* a bilayer of MoSSe (Se-Mo-S from the bottom) on MoSSe (S-Mo-Se from the bottom) sliding from AbA BcB to AbA CaC stacking, under a vertical pressure of 8 GPa, sites lettered from the bottom, anions in capitals: HSE06-D3(BJ) on r2SCAN+rVV10 geometries (remark: not checked against measurements) change in the electrostatic potential rise from the vacuum below to the vacuum above 214.5 mV, reversible 2D polarisation P⊥ (half the absolute change in perpendicular dipole moment per unit area) 0.950 pC/m
* bilayer of α-In2Se3-type Al2Se3 (fourfold side down) sliding from AbBcA BcCaB to AbBcA CaAbC stacking, site letters run upward through the stack, cations lowercase and anions uppercase: HSE06-D3(BJ) on r2SCAN+rVV10 geometries (remark: not checked against measurements) change in the electrostatic potential rise from the vacuum below to the vacuum above -26.1 mV, reversible 2D polarisation P⊥ (half the absolute change in perpendicular dipole moment per unit area) 0.116 pC/m
* HfSSe (Se-Hf-S from the bottom) on HfS₂ bilayer sliding from AbC AcB to AbC BaC stacking, stacking notation starts at the bottom, capitals mark anions, common in-plane lattice imposed on the layers: HSE06-D3(BJ) on r2SCAN+rVV10 geometries (remark: not checked against measurements) change in the electrostatic potential rise from the vacuum below to the vacuum above -77.4 mV, reversible 2D polarisation P⊥ (half the absolute change in perpendicular dipole moment per unit area) 0.343 pC/m
* bilayer of GaSe-type GaInSe2 (Se-Ga-In-Se from the bottom) on SnSe2 sliding from AbC AbbA to AbC BccB stacking, stacking notation starts at the bottom, capitals mark anions, common in-plane lattice imposed on the layers: HSE06-D3(BJ) on r2SCAN+rVV10 geometries (remark: not checked against measurements) change in the electrostatic potential rise from the vacuum below to the vacuum above 12.7 mV, reversible 2D polarisation P⊥ (half the absolute change in perpendicular dipole moment per unit area) 0.056 pC/m
* 180°-twisted heterobilayer of MgBr₂ atop ZrSe₂ sliding from the stacking sequence AbC AcB to AbC BaC, stacking notation starts at the bottom, capitals mark anions, common in-plane lattice imposed on the layers: HSE06-D3(BJ) on r2SCAN+rVV10 geometries (remark: not checked against measurements) change in the electrostatic potential rise from the vacuum below to the vacuum above -32.5 mV, reversible 2D polarisation P⊥ (half the absolute change in perpendicular dipole moment per unit area) 0.144 pC/m
* antiparallel-stacked MgBr₂ bilayer (interlayer sliding, AbC AcB → AbC BaC), site letters run upward through the stack, cations lowercase and anions uppercase: r2SCAN+rVV10 (remark: not checked against measurements) change in the electrostatic potential rise from the vacuum below to the vacuum above 9.6 mV, reversible 2D polarisation P⊥ (half the absolute change in perpendicular dipole moment per unit area) 0.043 pC/m, interlayer E_bind 11.00 meV Å⁻², sliding energy barrier 10.78 meV per unit cell, activation energy per unit area for layer sliding 0.853 meV Å⁻², maximum interfacial shear stress between the sliding layers 197 MPa
* a parallel bilayer of GaSe sliding from AbbA BccB to AbbA CaaC stacking, under a vertical pressure of 8 GPa, sites lettered from the bottom, anions in capitals: HSE06-D3(BJ) on r2SCAN+rVV10 geometries (remark: not checked against measurements) change in the electrostatic potential rise from the vacuum below to the vacuum above 106.7 mV, reversible 2D polarisation P⊥ (half the absolute change in perpendicular dipole moment per unit area) 0.472 pC/m
* a bilayer of GaSe-type GaInS2 (S-Ga-In-S from the bottom) on SnSe2 sliding from AbC AbbA to AbC BccB stacking, sites lettered from the bottom, anions in capitals, strained to a common lattice: HSE06-D3(BJ) on r2SCAN+rVV10 geometries (remark: not checked against measurements) change in the electrostatic potential rise from the vacuum below to the vacuum above -0.7 mV, reversible 2D polarisation P⊥ (half the absolute change in perpendicular dipole moment per unit area) 0.003 pC/m